First-principles data

Formula, Symmetry, System, Theory, Remark, Energy relative to the ferromagnetic start [meV per Fe atom]
Ba1 Fe2 I2 P2, #71, (110)-layered antiferromagnetic order, GGA-PBE, doubtful: it includes the strain energy of another functional's geometry, -114.9
antiperovskite Fe3GaC, -, spin-unpolarized, GGA-PBE, doubtful: it includes the strain energy of another functional's geometry, 67.44
Fe3 Se3 Tl1, #176, spin-unpolarized, optB86b-vdW, doubtful: it includes the strain energy of another functional's geometry, 172.6
As2 Fe2 H2 O10 Pb1, #12, spin-unpolarized, r2SCAN meta-GGA, doubtful: it includes the strain energy of another functional's geometry, 1258
L10 PdFe, #123, spin-unpolarized, DFT-LDA, doubtful: it includes the strain energy of another functional's geometry, 601.4
Fe6 Ge3 Lu1 Si3, #187, (0001)-layered antiferromagnetic order, GGA-PBE, doubtful: it includes the strain energy of another functional's geometry, -24.28
As1 Br1 Fe2, #187, spin-unpolarized, revTPSS, doubtful: it includes the strain energy of another functional's geometry, 385.2
Bi2 Fe2 Rb1, #139, (100)-layered antiferromagnetic order, PW91, doubtful: it includes the strain energy of another functional's geometry, 203.5